DFT (PBEsol) gives BaMg$_2$As$_2$ in Fddd (fixed BaMg$_2$P$_2$ cell) a calculated band-gap energy of 0.69 eV.

PET-OMat-S (machine-learned potential) gives Zr$_2$Sn in P4/nmm a maximum phonon frequency at Γ (simulation cell) of 234.3 cm-1.

hybrid DFT (HSE06) predicts that ScRhAu2 in P4/mmm (-3% uniaxial strain along [110]) has a softest optical mode frequency at q = 0 (negative if unstable) of 91.24 cm-1.

PET-OMat-S+D3(BJ) (machine-learned potential) gives zinc-blende AlP in F-43m (+3.6% uniaxial strain along [111]) an energy relative to the unstrained structure of 11.81 meV/atom and a uniaxial tensile stress (negative in compression) of 5.334 GPa.

hybrid DFT (HSE06) gives Mg$_2$BiN in R$\bar{3}$m a bulk modulus B$_0$ of 79 GPa.

r²SCAN+D3(BJ) gives LiBeSb in F$\bar{4}$3m a calculated band-gap energy of 1.07 eV.

DFT (r2SCAN) gives RbAgNa$_2$SeS in Imm2 (fixed RbKNa$_2$SeS cell) (remark: doubtful) an average high-frequency dielectric constant of 4.995 and a polarization-averaged long-wavelength refractive index of 2.235.

vdW-DF-cx gives BaRh$_2$B$_2$ in I4/mmm an average DOS within approximately ±0.2 eV of the Fermi level of 0.255 states/eV per atom.